CuMnGaS3 (C2221) / r2SCAN+rVV10 / mean electron effective mass 0.67 m_e
half-Heusler TiPtSn / DFT-r2SCAN / mean electron effective mass 0.82 m_e
ilmenite NaBiO3 (R-3) / r2SCAN+rVV10 / mean electron effective mass 0.40 m_e
Mg3MoO6 (R-3), carriers: electrons / HSE06 with spin-orbit coupling where it matters, over all directions / mean electron effective mass 3.21 m_e
SrInAlSe4 (P4/nbm) / r2SCAN+rVV10, without spin-orbit coupling, over all directions / mean electron effective mass 0.29 m_e
BaCu2SnS4 (P3121) / r2SCAN, without spin-orbit coupling, over all directions / mean electron effective mass 0.19 m_e
AgAlO2 (P63/mmc) / HSE06 with spin-orbit coupling where it matters, over all directions / mean electron effective mass 0.54 m_e
CdAu2SnTe2Se2 (C2) / r2SCAN+rVV10, without spin-orbit coupling, over all directions / mean electron effective mass 0.60 m_e